First-principles data

gallium monoarsenide (GaAs), Pt at an interstitial site, charge +1, spin 1/2, about C1 symmetry, nucleus: As with 1 Pt at 2.36 Å and 3 Ga at 2.44 to 2.75 Å, with the most spin by DFT-HSE06 (remark: the isotropic part lacks core polarization; in a test radical the isotropic part was over 25% off the all-electron value) => ⁷⁵As isotropic hyperfine coupling constant a_iso 54.8 MHz, ⁷⁵As anisotropic hyperfine constant b (A∥ = a + 2b) 145 MHz
one adsorbed Cl atom on the bare (110) surface of NiAl by r2SCAN+rVV10 => nearest-neighbor Al distance at the lowest-energy site 2.31 Å, adsorption height at the most stable site, measured from the clean surface's topmost atom 1.72 Å, Bader charge at the lowest-energy site -0.73 e, absolute Hirshfeld spin moment of the adatom at its most stable site 0.00 μB